| Crystal | Functional | Interface distance d_int [Å] |
|---|---|---|
| Ta(110) on a LiCl(001) substrate | r2SCAN+rVV10 | 2.02 |
| Ni(001) on Ga2O3(0001) (corundum structure) | r2SCAN+rVV10 | 1.73 |